DFT results

- Li$_{2}$SiGeO$_{5}$ (Cc, no. 9): WC (remark: doubtful: it includes the strain energy of another functional's geometry) mixing energy relative to Li$_{2}$Si$_{2}$O$_{5}$ and Li$_{2}$Ge$_{2}$O$_{5}$ in the Ccc2 structure 6.363 meV/atom
- Li$_{4}$SiGe$_{3}$O$_{10}$ (P1, no. 1): SevenNet-0+D3(BJ) (machine-learned potential) mixing energy relative to Li$_{2}$Si$_{2}$O$_{5}$ and Li$_{2}$Ge$_{2}$O$_{5}$ in the Ccc2 structure 3.011 meV/atom